Computed values

bare Ru(0001) versus α-cristobalite SiO2(101) with 4.9 Cl per nm², initial uptake of tricarbonyl(trimethylenemethane)ruthenium after the inhibitor aniline (100 Pa; a layer with a one-molecule gap in each cell wherever it stays), under 10 Pa of precursor by transition-state theory on optB88-vdW//r2SCAN+rVV10 (no better than guessing on published processes) (remark: r2SCAN+rVV10 missed its lab check on sticking probabilities; first steps on ideal surfaces, not a film's selectivity; this approach missed its lab check on selectivity; uptake on Ru(0001) may be too high) => log10 of the uptake rate on Ru(0001) over that on chlorinated cristobalite (150 °C) 17.6, log10 of the uptake rate on Ru(0001) over that on chlorinated cristobalite (250 °C) 14.8, log10 of the uptake rate on Ru(0001) over that on chlorinated cristobalite (350 °C) 12.9